Computed values

HfO2 with an O vacancy on a threefold site next to Ti (Δμ(O) = −4.5 eV) by r²SCAN (Freysoldt) -> optical depth of the first electron 2.87 eV, binding energy 0.436 eV